Calculated properties

Ag6SeF12 (space group R-3); DFT-r2SCAN; states at the Fermi level: 0.42 per eV per atom
lanthanum nickel oxide (La2NiO4) (space group I4/mmm); GW (G0W0@r2SCAN); computed band gap: 2.03 eV [expt.: band gap = 4.0 eV (K2NiF4 type)]
strontium manganese rhodium antimonide (Sr2MnRh4Sb3) (space group P-4m2); DFT-r2SCAN; electrons per atom (filled shells, Sb 5p): 3.6; band centre from the Fermi level (filled shells, Sb 5p): -3.74 eV
strontium copper silicide (SrCuSi3) (space group I4mm); DFT-r2SCAN; nearest neighbours (Cu–Si): 2.42 Å; nearest neighbours (Sr–Si): 3.22 Å
rubidium gold hydride (Rb7Au5H2) (space group Immm); DFT-r2SCAN; width of hyperbolic range: 0.00 eV; mean interband ε2 from 800 to 2500 nm: 6.9
Hf-Ni-Pd compound HfNi4Pd (space group F-43m); DFT-r2SCAN; computed band gap with spin-orbit coupling: 0.00 eV
Sb3SeS3 (space group P-1); r2SCAN+rVV10; plasma frequency: 2.52 eV; rms Fermi velocity: 6.51 ×10⁵ m/s; resistivity times mean free path: 54.0 ×10⁻¹⁶ Ω m²; lowest plasma frequency: 0.77 eV; highest plasma frequency: 4.15 eV; resistivity times mean free path along best axis: 21.5 ×10⁻¹⁶ Ω m²
AgRhIO6 (space group P-31c); DFT-r2SCAN; sizes of spin moments (with spin-orbit coupling, Ag): 0.21 μB; sizes of spin moments (with spin-orbit coupling, Rh): 0.32 μB; net spin moment (with spin-orbit coupling): 0.98 μB per formula unit
zirconium iridium phosphide (Zr6IrP2) (space group P-62m); DFT-r2SCAN; width of hyperbolic range: 0.00 eV; mean interband ε2 from 800 to 2500 nm: 41
silver gold oxide (AgAuO2) (space group C2/m); r2SCAN+rVV10; electrons per atom (filled shells, Ag 4d): 9.8; band centre from the valence band top (filled shells, Ag 4d): -3.00 eV; electrons per atom (filled shells, Au 5d): 8.8; band centre from the valence band top (filled shells, Au 5d): -4.87 eV; electrons per atom (filled shells, O 2p): 4.9; band centre from the valence band top (filled shells, O 2p): -4.60 eV
Hf-Pt-Sn compound Hf2Pt9Sn (space group P4/mmm); DFT-r2SCAN; interband ε2 (0.5 eV): 11; interband ε2 (0.75 eV): 14; interband ε2 (1 eV): 18; interband ε2 (1.25 eV): 25; interband ε2 (1.5 eV): 39; interband ε2 (2 eV): 30
potassium gadolinium fluoride (K2GdF6) (space group P-62m); DFT-HSE06; computed band gap: 0.61 eV